N-vacancy–2F complex near the interface of an Al2O3 overlayer on Al0.25Ga0.75N(0001), 1.5 Å into the Al0.25Ga0.75N from interface 1, the Ga face, (0001), of Al0.25Ga0.75N against Al2O3; DFT-r2SCAN (remark: one site in one model; the defect moves or rebonds away from this site; a lower state of another sort isn't counted; includes a wider rearrangement of the stack; not checked against measurements); binding energy (positive if bound) relative to 2 separate atoms of interstitial F 5.1 Å into the Al0.25Ga0.75N (Fermi level at the VBM of Al0.25Ga0.75N) 7.52 eV